Calculated properties

Q: What does r²SCAN give for Y3Ir8B6 [Fmmm]?
A: The formation energy from the elements is -0.81 eV/atom.